According to LDA, AuAg₄Sn (space group No. 12) (remark: doubtful: it includes the strain energy of another functional's geometry) has a heat of formation of -0.02 eV/atom.